Calculated properties

We ran DD-r2SCANH with spin-orbit coupling on ordered Mg<sub>0.5</sub>Hg<sub>0.5</sub>GeP<sub>2</sub> (I-4) and found that its excess of the least direct gap over the band gap by DD-r2SCANH is 0.00 eV.
We ran DD-r2SCANH with spin-orbit coupling on Sn<sub>6</sub>Cu<sub>3</sub>Ir<sub>8</sub>Zr<sub>7</sub>Sc<sub>3</sub>Li<sub>4</sub>Sb<sub>4</sub> (P2) and found that its excess of the least direct gap over the band gap by DD-r2SCANH is 0.10 eV.
We ran DD-r2SCANH with spin-orbit coupling on HfHgSe<sub>2</sub> (P-3m1) and found that its excess of the least direct gap over the band gap by DD-r2SCANH is 0.51 eV.
We ran DD-r2SCANH with spin-orbit coupling on Cu<sub>2</sub>CaO<sub>2</sub> (I4<sub>1</sub>/amd) and found that its excess of the least direct gap over the band gap by DD-r2SCANH is 0.00 eV.